* In$_{6}$Al$_{3}$GaP$_{10}$ (C2): DFT-PBEsol (remark: doubtful: it relaxed to a cell whose proportions differ from the given one's by over 8%) direction-averaged hole mass m$_{h}$ (harmonic mean) 0.214 m_e, excess enthalpy over a mechanical mixture of I$\bar{4}$m2 In$_{3}$Ga$_{2}$P$_{5}$ and I$\bar{4}$m2 In$_{3}$Al$_{2}$P$_{5}$ 0.760 meV per atom